DFT results

compound & case & method & remark & result \\
\hline
electron-attachment-induced GeH3 loss from gas-phase Zr(GeH3)Cl3 giving ZrCl3⁻ & - & ωB97M-V//ωB97X-D3(BJ) & not checked against measurements; a ground state's spin is unsure & Eth (thermochemical, 0 K) 0.85 eV \\
Ru (0001), bare & reaction MoCl5 → MoCl4* + Cl* at a full inhibitor layer of butanethiol (bound by BuSH → C4H9S* + ½ H2; 5.7 per nm²), 1.57 nm² cell, gas at 10 Pa & transition-state theory on rev-vdW-DF2//r2SCAN+rVV10 & not checked against measurements; each molecule is taken to wait as the bound ion; from a constrained structure, not a true saddle; its electronic state is in doubt; the inhibitors move aside, over an unknown barrier; the top may be a constrained point on the way into the layer; with estimated vibrations & log10 kr (reverse reaction, kr in s⁻¹) at 400 °C -6.0; log10 of the reactive sticking probability at 400 °C -16.0 \\
electron-impact cracking of GeCl2I gas to GeCl2⁺ + I + 2e⁻ & - & CCSD(T)//ωB97X-D3(BJ) & not checked against measurements & Eth (thermochemical, 0 K) 10.87 eV \\
a free-standing (0001) film of 3 cation layers cut from wurtzite (P63mc) ZnO & 2×2 cell, with 2 × (F⁻ added on the positive face and H⁺ added on the negative face) per 36 Å² cell & PBEsol on r2SCAN+rVV10 geometries & not checked against measurements; rough, as the bare film leaves this phase & formation energy per pair of surface charges from the clean film and HF (negative when energetically favoured) -1.342 eV \\